First-principles data

We ran PBE0-D3(BJ) on gaseous Bi(SiMe3)3 and found that its Bi-Si distance (centre to ligand) is 2.651 Å, its intrinsic atomic orbital charge on the central Bi is -0.18 e and its Bader charge on the central Bi is -0.29 e.
When the etch step CCl4(g) → CCl (on 1 Ir) + Cl (on 1 Ir) + 2 Cl (each on 3 Ir) (CCl4 breaking its C-Cl bond) on adsorbate-free Ir(111) (surface unit cell of 1.02 nm²) is calculated with r2SCAN+rVV10 (remark: not checked against measurements; a structure isn't fully relaxed), the activation barrier (from the adsorbed state) is 0.16 eV, the transition-state energy (relative to the separated reactants) is -0.75 eV, the reverse barrier is 3.24 eV and the overall barrier (largest rise from any state to a later one) is 0.16 eV.
We ran HSE06 on r2SCAN+rVV10 geometries on Ga-doped layered hexagonal Al$_{0.75}$Sc$_{0.25}$N (8.33% of cation sites, layers held flat) (Al$_{32}$Sc$_{12}$Ga$_{4}$N$_{48}$ SQS supercell, one configuration, coherent with wurtzite (0001) at 0% biaxial strain) (remark: not checked against measurements) and found that its energy relative to the wurtzite film is 306.9 meV per formula unit.
When an In atom (bonded to 5 O; 3.74 Å from the defect) at an O vacancy holding one H (charge +1; as H on metal; the missing O was bonded to 1 Ga and 3 Zn; nearest metals Ga at 1.8 Å, Zn at 1.9 Å, Zn at 2.9 Å, Zn at 3.1 Å and Ga at 3.3 Å) in a-InGaZnO$_{4}$ (cooling rate 3 K/ps) is calculated with r2SCAN (remark: not checked against measurements; a learned potential made the glass; includes a lasting rearrangement of the glass; without the cell's charged background, about 0.2 eV higher per unit of positive charge; with the core hole its sign may differ), the initial-state In 1s binding-energy shift (relative to its element's mean in the defect-free film) is 0.46 eV and the initial-state In 1s binding-energy shift (relative to the same atom without the defect) is -0.04 eV.